When EtCp-covered Rh(211) (1.78 nm² cell) is calculated with RPBE//rev-vdW-DF2 (remark: not checked against measurements; a forced packing, past saturation), the E_f per adsorbate at 3.9 nm⁻² (average, referenced to CH₄(g) and H₂(g)) is 8.63 eV. When N(CH₃)₂ adsorbed on Mo(111) (1.2 nm² cell) is calculated with r2SCAN+rVV10//rev-vdW-DF2, the E_f/adsorbate (mean) at 5.8 per nm², gas references CH₄, NH₃ and H₂ is 1.14 eV. We ran rev-vdW-DF2 on an adsorbed OH layer on the Si-terminated (021) surface of C49-phase TiSi₂ (lattice constants a < c < b) (1.36 nm² cell) (remark: not checked against measurements; the surface itself rearranges; may be far too high, as forms that rebuild the surface were set aside) and found that its E_f per adsorbate at 13.3 nm⁻² (average, referenced to H₂O(g) and H₂(g)) is -1.11 eV. We ran rev-vdW-DF2 on CN adsorbed on Ru(0001) (1.02 nm² cell) and found that its E_f/adsorbate (mean) at 8.8 per nm², gas references CH₄, NH₃ and H₂ is 2.30 eV, its E_f/adsorbate (mean) at 9.8 per nm², gas references CH₄, NH₃ and H₂ is 2.47 eV and its E_f/adsorbate (mean) at 13.8 per nm², gas references CH₄, NH₃ and H₂ is 3.16 eV. We ran optB88-vdW//rev-vdW-DF2 on an adlayer of atomic P on Ni/Si-terminated NiSi(111) (1.16 nm² cell) (remark: not checked against measurements) and found that its E_f per adsorbate at 0.9 nm⁻² (average, referenced to PH₃(g) and H₂(g)) is -1.12 eV, its E_f per adsorbate at 2.6 nm⁻² (average, referenced to PH₃(g) and H₂(g)) is -1.08 eV, its E_f per adsorbate at 5.2 nm⁻² (average, referenced to PH₃(g) and H₂(g)) is -0.90 eV, its E_f per adsorbate at 7.8 nm⁻² (average, referenced to PH₃(g) and H₂(g)) is -0.73 eV, its E_f per adsorbate at 10.4 nm⁻² (average, referenced to PH₃(g) and H₂(g)) is -0.56 eV and its E_f per adsorbate at 13.0 nm⁻² (average, referenced to PH₃(g) and H₂(g)) is -0.48 eV. When an adlayer of N(CH3)2 on Si-terminated hexagonal MoSi2(10-11) (1.07 nm² cell) is calculated with RPBE//rev-vdW-DF2 (remark: not checked against measurements), the E_f/adsorbate (mean) at 0.9 per nm², gas references CH₄, NH₃ and H₂ is 1.94 eV, the E_f/adsorbate (mean) at 1.9 per nm², gas references CH₄, NH₃ and H₂ is 2.14 eV and the E_f/adsorbate (mean) at 2.8 per nm², gas references CH₄, NH₃ and H₂ is 2.25 eV.